| compound | symmetry | system | theory | remark | calculated E_gap [eV] | lab value |
|---|---|---|---|---|---|---|
| Pb₂Y | P6/mmm, no. 191 | - | BLYP | - | 0.0 | - |
| MoCrN₂ | P3m1, no. 156 | P3m1 ordered phase, 12% dissimilar pairs | DFT (PBE) | doubtful | 0.0 | - |
| Ge₂V₂Te₅ | P3̄m1, no. 164 | P3̄m1 ordered phase, 0% dissimilar pairs | HSEsol | - | 0.0 | - |
| W₄ZrC₅ | P6̄m2, no. 187 | - | DFT (PBE) | - | 0.0 | - |
| MoReTe4 | R3m | - | WC | - | 0.0 | - |
| WMoSe4 | - | sheet | HSE06@PBE | - | 2.0 | - |
| Mg₁₀GeBi | C2, no. 5 | biaxially strained by +1.6% in the (001) plane | AM05 | - | 0.0 | - |
| Ta₂O₅ | Pmm2, no. 25 | +3.6% (001) biaxial strain, out-of-plane dimension fixed | PBE0@PBE | - | 4.3 | unstrained Ta2O5 (phase not stated): band gap 3.9 eV |